Calculated properties

Calculations on trigonal SnPb5Se6 [#162] with r2SCAN yield a lowest optical-branch frequency at the BZ center (negative for an imaginary mode) of -65.61 1/cm.

With r2SCAN, we obtain for triclinic CdGaAlSSe3 [#1] ((001) in-plane biaxial strain of +2%, no out-of-plane cell relaxation) a lowest optical-branch frequency at the BZ center (negative for an imaginary mode) of 65.62 1/cm.

Calculations on Zr3AgZn2 [P4/mmm] (+0.8% biaxial strain in the (001) plane) with r2SCAN yield a lowest optical-branch frequency at the BZ center (negative for an imaginary mode) of 81.66 1/cm.

With PBEsol, we obtain for monoclinic Ag2CuSiSSe3 [#8] a lowest optical-branch frequency at the BZ center (negative for an imaginary mode) of 41.24 1/cm.